Calculated properties

crystal & case & theory & remark & activation barrier (from the adsorbed state) [eV] & transition-state energy (relative to the separated reactants) [eV] & reverse barrier [eV] & overall barrier (largest rise from any state to a later one) [eV] \\
\hline
clean (110) face of GeO$_2$ in the tetragonal rutile structure & etch step PF3(g) → F (on 1 Ge) + PF2 (on 1 O) (PF3 breaking its P-F bond), 1.07 nm² slab model & RPBE//r2SCAN+rVV10 & not checked against measurements; sensitive to the slab's thickness & 0.72 & 0.94 & 1.28 & 0.94 \\